* zincblende InP, Li_In defect: DD-RSH-CAM shortest Li–P bond length, q = -1 2.40 Å, Li dopant offset from the lattice site at q = -1 0.09 Å